DFT (r2SCAN) predicts that crystalline NiPt on amorphous HfO2 with 4.5 O/nm² between them (remark: a learned potential made the glass; this method failed its lab check) has an effective gate work function φm,eff of 5.685 eV.
r2SCAN with HSE06 band edges gives Na/AlN(000-1) (remark: this method failed its lab check) an n-type barrier height of 4.13 eV and a p-type barrier height of 1.47 eV.
r2SCAN+rVV10 gives the SrMg(110) [Pm-3m]/InAs(110) [F-43m] interface (remark: this method failed a lab check: work of separation) an ideal work of separation of 1.69 J/m2.
r2SCAN+rVV10 predicts that the InGaAs2(112) [P-4m2] [zincblende (110)]/Bi2O2Se(103) [I4/mmm] interface has an ideal work of separation of 0.86 J/m2, a smallest cross-interface atomic separation of 1.90 angstrom and an interface dipole (ID) of 0.33 eV.